Simulation summary

| Formula | System | Theory | Result |
|---|---|---|---|
| gaseous SH(NEtMe)⁺ | doublet, cation of: (ethylmethylamido)hydridosulfur | ωB97X-D3(BJ) | distance from the sulfur centre to a ligand hydrogen atom 1.348 Å; r(S-N) 1.630 Å; H-S-N bond angle 97 deg |
| gaseous SH(OiPr) | name: hydrido(isopropoxo)sulfur | ωB97X-D3(BJ) | distance from the sulfur centre to a ligand hydrogen atom 1.350 Å; r(S-O) 1.643 Å; H-S-O bond angle 100 deg |
| gaseous SH(OMe)⁺ | doublet, cation of: hydrido(methoxo)sulfur | ωB97X-D3(BJ) | distance from the sulfur centre to a ligand hydrogen atom 1.354 Å; r(S-O) 1.556 Å; H-S-O bond angle 96 deg |